Calculated properties

1. AuCuSb2, (10-10) film, ~11 Å thick: DFT-LDA (remark: doubtful) density of states within about 0.2 eV of the Fermi energy 0.352 states/eV per atom